formula  space group  system  theory  remark  result
Zr3Cr2Ga6  Pmmn  (001) surface, ending in 2 Ga over 2 Zr, 2 Ga and Zr  DFT-r2SCAN  -  outward shift δz of outer Ga atoms with respect to mid-slab -0.18 Å
InGdBa₃S₆(05-54) surface  R-3c  S-terminated, with S and S beneath, from the bulk band edges  DFT-HSE06  -  IP 5.69 eV
monoclinic lanthanum vanadate  -  substitutional magnesium on the lanthanum site  r²SCAN with HSE06 band edges  -  trap level Et − Ev (2+/3+) 0.42 eV; trap depth Ec − Et (2+/3+) 4.73 eV; trap level Et − Ev (1+/2+) 1.08 eV; trap depth Ec − Et (1+/2+) 4.07 eV; trap level Et − Ev (1−/1+) 1.46 eV; trap depth Ec − Et (1−/1+) 3.69 eV
NbTiN₂(100) surface  P4/mmm  terminated by half a plane of NbN, with TiN beneath  DFT-r2SCAN  -  work function 2.83 eV
AlBeLa₃S₇(10-10) surface  P6₃  terminated by half a plane of Al, with S beneath, from the bulk band edges  DFT-HSE06  -  IP 5.73 eV
CuAu-I ordered GaInAs₂  P-4m2  substitutional carbon on the arsenic site paired with substitutional silicon on the gallium site, ordered alloy structure  DFT-HSE06  C_As–Si_Ga(0) can rearrange into a lower defect  total magnetisation (charge state 0) 0 Bohr magnetons
PdB2O4  I-42d  O vacancy, site 8d at 0.25 0.25 0.12, in the growth that favours it most  r²SCAN with HSE06 band edges  further charges may be stable  defect formation enthalpy with the Fermi energy at midgap 3.14 eV
V3S5  P1  -  DFT-r2SCAN  -  formation enthalpy -1.12 eV atom⁻¹
rutile TiO2  P42/mnm  Fe on Ti's site, in the growth that favours it most  r²SCAN with HSE06 band edges  further charges may be stable  defect formation enthalpy with the Fermi energy at midgap 0.47 eV
Sc₄C₃  I-43d  -  DFT-r2SCAN  -  volume per atom 13.3 A^3/atom
BeSiAsP  I212121  As vacancy, in the growth that favours it most  r²SCAN with HSE06 band edges  -  defect formation enthalpy with the Fermi energy at midgap 2.50 eV
TiBa₄P₄(110) surface  P-43n  Ba-terminated, with P, Ba, BaP, TiP, Ba, P (out of BaP) and BaP beneath, from the bulk band edges  DFT-HSE06  -  IP 2.66 eV